When RbMoF4 (C2) is calculated with DFT-r2SCAN, the net moment is 0.00 μB/atom.
We ran r²SCAN+rVV10 on MnMgTe2 (Pnnm) and found that its net moment is 0.00 μB/atom.
We ran DFT-r2SCAN on Os2Ru2PaB4 (P42) and found that its net moment is 0.00 μB/atom.
When SbB3S6 (R3) is calculated with DFT-r2SCAN, the net moment is 0.00 μB/atom.